Computed values

Task: estimate the PET-OMat-S (machine-learned potential) result for Al4 Mo1 Pt2 Rh1 (#99) (remark: doubtful: the cell is unstable against strain in DFT).
Answer: elastic stiffness c11 176.0 GPa, elastic stiffness c12 210.3 GPa, elastic stiffness c13 152.2 GPa, elastic stiffness c33 221.2 GPa and elastic stiffness c44 91.46 GPa

Q: What does DFT-PBEsol give for In2B2P3As (R3m) (remark: doubtful: the cell is unstable against strain in DFT)?
A: The elastic stiffness c11 is 97.85 GPa, the elastic stiffness c12 is 39.88 GPa, the elastic stiffness c13 is 75.08 GPa, the elastic stiffness c33 is 175.8 GPa and the elastic stiffness c44 is -5.52 GPa.

Task: estimate the DFT-PBEsol result for K3NaMo2O8 (P-3m1).
Answer: elastic stiffness c11 45.45 GPa, elastic stiffness c12 20.99 GPa, elastic stiffness c13 11.77 GPa, elastic stiffness c33 77.15 GPa and elastic stiffness c44 3.74 GPa

Task: estimate the PET-OMAD-S (machine-learned potential) result for ZrInSn2 (P4/mmm).
Answer: elastic stiffness c11 83.07 GPa, elastic stiffness c12 88.03 GPa, elastic stiffness c13 64.43 GPa, elastic stiffness c33 119.2 GPa and elastic stiffness c44 40.83 GPa

Task: estimate the MACE-MPA-0 (machine-learned potential) result for SrMgO2 (P4/nmm) (remark: doubtful: the cell is unstable against strain in DFT).
Answer: elastic stiffness c11 -951.2 GPa, elastic stiffness c12 1219 GPa, elastic stiffness c13 30.50 GPa, elastic stiffness c33 170.4 GPa and elastic stiffness c44 41.93 GPa

Q: What does PET-MAD-S 1.6 (machine-learned potential) give for F2 Ra2 Se1 (#139)?
A: The elastic stiffness c11 is 55.42 GPa, the elastic stiffness c12 is 14.69 GPa, the elastic stiffness c13 is 20.60 GPa, the elastic stiffness c33 is 60.89 GPa and the elastic stiffness c44 is -0.32 GPa.

Task: estimate the DFT (LDA) result for ZnPt (Pm-3m) (remark: doubtful: the cell is unstable against strain in DFT).
Answer: elastic stiffness c11 157.3 GPa, elastic stiffness c12 250.6 GPa and elastic stiffness c44 102.0 GPa

Q: What does PET-OMAD-S (machine-learned potential) give for Ba3 C4 Mg1 N8 (#166)?
A: The elastic stiffness c11 is 83.87 GPa, the elastic stiffness c12 is 36.01 GPa, the elastic stiffness c13 is 46.19 GPa, the elastic stiffness c33 is 105.6 GPa, the elastic stiffness c44 is -4.48 GPa and the highest zone-center phonon frequency of the computed cell is 2077 cm-1.

Q: What does DFT-PBEsol give for Ca1 Cu2 Te2 (#164) (remark: doubtful: the cell is unstable against strain in DFT)?
A: The elastic stiffness c11 is 91.58 GPa, the elastic stiffness c12 is 47.55 GPa, the elastic stiffness c13 is 40.50 GPa, the elastic stiffness c33 is 90.25 GPa and the elastic stiffness c44 is -55.41 GPa.

Q: What does PET-OMat-S (machine-learned potential) give for Hg1 K1 Na1 Te2 (#119)?
A: The elastic stiffness c11 is 35.95 GPa, the elastic stiffness c12 is 8.47 GPa, the elastic stiffness c13 is 7.29 GPa, the elastic stiffness c33 is 29.30 GPa and the elastic stiffness c44 is 0.09 GPa.

Q: What does DFT-PBEsol give for Ag1 Ir1 Pt1 Sc1 (#216) (remark: doubtful: the cell is unstable against strain in DFT)?
A: The elastic stiffness c11 is 166.9 GPa, the elastic stiffness c12 is 191.2 GPa and the elastic stiffness c44 is 104.1 GPa.

Q: What does PET-MAD-S 1.6 (machine-learned potential) give for RbLi2CuSe2 (I4mm)?
A: The elastic stiffness c11 is 41.80 GPa, the elastic stiffness c12 is 9.66 GPa, the elastic stiffness c13 is 20.56 GPa, the elastic stiffness c33 is 53.78 GPa and the elastic stiffness c44 is -2.28 GPa.

Q: What does DFT-PBEsol give for ordered CaS₀.₂Te₀.₈ (#119) (remark: doubtful: the cell is unstable against strain in DFT)?
A: The elastic stiffness c11 is 41.08 GPa, the elastic stiffness c12 is 52.50 GPa, the elastic stiffness c13 is 22.11 GPa, the elastic stiffness c33 is 16.65 GPa and the elastic stiffness c44 is 2.05 GPa.

Q: What does PET-OMat-S (machine-learned potential) give for Cd1 Cu2 O4 (#141)?
A: The elastic stiffness c11 is 157.9 GPa, the elastic stiffness c12 is 29.05 GPa, the elastic stiffness c13 is 25.48 GPa, the elastic stiffness c33 is 40.66 GPa and the elastic stiffness c44 is 15.88 GPa.

Task: estimate the DFT (LDA) result for Cl1 H1 Tl1 (#139).
Answer: elastic stiffness c11 22.38 GPa, elastic stiffness c12 15.24 GPa, elastic stiffness c13 -2.23 GPa, elastic stiffness c33 21.90 GPa and elastic stiffness c44 -1.81 GPa

Task: estimate the MACE-MPA-0 (machine-learned potential) result for Na2 O8 Pb1 Se2 (#166).
Answer: elastic stiffness c11 57.30 GPa, elastic stiffness c12 36.12 GPa, elastic stiffness c13 25.58 GPa, elastic stiffness c33 83.63 GPa and elastic stiffness c44 0.11 GPa